DFT results

PBEsol gives the (010) surface plane of Pb6Se5 (space group C2/m, No. 12) (film 6.3 angstroms in thickness) an E_vac − E_VBM of 4.80 eV.

HSE06 predicts that the (11-20) surface of InGa3P3Sb (space group P3m1) (4.0 Å film) has an E_vac − E_VBM of 5.89 eV.

r²SCAN gives the (100) surface plane of MoGaO4F (space group P4/nmm, No. 129) (film 6.8 angstroms in thickness) an E_vac − E_VBM of 8.57 eV.

PBEsol predicts that the (100) surface plane of SnMg2SiP4 (space group I-4, No. 82) (film 14.5 angstroms in thickness) has an E_vac − E_VBM of 5.12 eV.

HSEsol gives neutral antisite S on the Se sublattice (SSe) in a sheet of ordered PtS1.5Se0.5 (calculated in a cell of 36 atoms) (remark: doubtful) an E_vac − E_VBM of 6.71 eV.

HISS gives the (100) surface plane of WSnCdO6 (space group P42nm, No. 102) (film 4.8 angstroms in thickness) an E_vac − E_VBM of 9.03 eV.

WC predicts that the (001) surface plane of alpha-cristobalite beryllium fluoride (space group P41212, No. 92) (film 9.9 angstroms in thickness) has an E_vac − E_VBM of 8.56 eV.

HSE06 gives the (100) surface plane of ordered InP0.5As0.5 (space group Pmn21, No. 31) (film 4.2 angstroms in thickness) an E_vac − E_VBM of 5.66 eV.

r²SCAN+D3(BJ) predicts that the (100) surface plane of AlBP2 (space group Pmn21, No. 31) (film 5.2 angstroms in thickness) has an E_vac − E_VBM of 5.71 eV.

HSEsol predicts that the (001) surface plane of scheelite gadolinium niobate (film 5.5 angstroms in thickness) has an E_vac − E_VBM of 8.22 eV.

rev-vdW-DF2 gives a sheet of In7GaSe8 (space group R3m) (1 layer) (remark: doubtful) an E_vac − E_VBM of 6.10 eV.

HSE06 gives the (010) surface plane of lithium metazirconate (space group Cmmm, No. 65) (film 4.7 angstroms in thickness) an E_vac − E_VBM of 6.81 eV.

LDA predicts that the (010) surface of Al6PAs5 (space group Cm) (12.0 Å film) has an E_vac − E_VBM of 5.58 eV.

HISS predicts that the (110) surface plane of Pd2La2O5 (space group P42/m, No. 84) (film 9.4 angstroms in thickness) has an E_vac − E_VBM of 4.62 eV.

PBEsol predicts that the (11-20) surface plane of MnYCsBr6 (space group P312, No. 149) (film 14.0 angstroms in thickness) has an E_vac − E_VBM of 5.94 eV.

optB86b-vdW predicts that the (100) surface plane of Na4OI2 (space group I4/mmm, No. 139) (film 11.6 angstroms in thickness) has an E_vac − E_VBM of 4.56 eV.

r²SCAN gives the (100) surface of KNa2VSe4 (space group I-42m) (11.2 Å film) an E_vac − E_VBM of 5.82 eV.

HSE06 predicts that the (11-20) surface plane of ordered Cd0.4Zn0.6Se (space group R3m, No. 160) (film 6.1 angstroms in thickness) has an E_vac − E_VBM of 6.25 eV.

HISS gives the (010) surface plane of RhAsS (space group Pca21, No. 29) (film 5.8 angstroms in thickness) an E_vac − E_VBM of 5.63 eV.

r²SCAN predicts that the (110) surface plane of ordered Ba0.25Ca0.75Se (space group P4/mmm, No. 123) (film 12.2 angstroms in thickness) has an E_vac − E_VBM of 4.52 eV.

HSE06 gives a (10-10)-oriented slab of AuCaSb (ca. 8 Å thick) (remark: doubtful: this k-mesh is coarse for a metal) an E_vac − E_VBM of 4.55 eV.

PBEsol predicts that the (001) surface plane of HgPb2S3 (space group C2/m, No. 12) (film 12.0 angstroms in thickness) has an E_vac − E_VBM of 4.48 eV.

r²SCAN+rVV10 gives the (010) surface of RbTlAu2I4 (space group I222) (8.5 Å film) an E_vac − E_VBM of 5.87 eV.

HLE17 gives the (001) surface plane of AlBiTe3 (space group P21/m, No. 11) (film 21.4 angstroms in thickness) an E_vac − E_VBM of 5.17 eV.

HISS predicts that the (100) surface plane of TiCaN2 (space group Pmmn, No. 59) (film 9.0 angstroms in thickness) has an E_vac − E_VBM of 4.47 eV.

HSE12s predicts that a free-standing 2D crystal of Nb3TeI7 (space group P3m1, No. 156) (1L) (remark: doubtful) has an E_vac − E_VBM of 5.25 eV.

HSE06 predicts that the (110) surface plane of CoPd2K2S4 (space group Fmmm, No. 69) (film 7.9 angstroms in thickness) has an E_vac − E_VBM of 4.70 eV.

HSE03 gives the (11-20) surface of PbRuTeO6 (space group P312) (5.3 Å film) an E_vac − E_VBM of 6.42 eV.

LDA predicts that the (11-20) surface plane of Zn2HgS3 (space group R3m, No. 160) (film 7.8 angstroms in thickness) has an E_vac − E_VBM of 6.18 eV.

r²SCAN+rVV10 gives the (11-20) surface plane of PtBaTeO6 (space group P312, No. 149) (film 10.5 angstroms in thickness) (remark: doubtful: the cells may differ in a second way, such as a distortion that only some of them made, so their differences needn't come from the stated change) an E_vac − E_VBM of 5.70 eV.

HSE06 predicts that the (111) surface of vacancy-ordered double perovskite Rb2HfCl6 (space group Fm-3m) (11.7 Å film) has an E_vac − E_VBM of 7.88 eV.

r²SCAN+rVV10 gives the (110) surface plane of zinc-blende cadmium selenide (film 8.6 angstroms in thickness) an E_vac − E_VBM of 6.01 eV. Measurements on CdSe (wurtzite, P63mc) find an ionisation energy of 6.62 eV ((110) face, photothreshold).